Computed values

crystal  space group  system  theory  remark  arsenic-75 quadrupolar coupling constant C$_{Q}$ [MHz]  EFG asymmetry parameter η  Voronoi spin population of the atom [electrons]  integrated s spin density inside the atomic PAW sphere [electrons]  integrated d spin density inside the atomic PAW sphere [electrons]
zinc-blende GaAs  F-43m  interstitial H, charge 0, spin 1/2, about C3v symmetry, nucleus: As with 4 Ga at 2.43 to 2.46 Å, 3.63 Å from the atom with the most spin, mean of 3 alike  HSE06  this charge is never the stable one  -13.3  0.11  0.013  0.002  0.001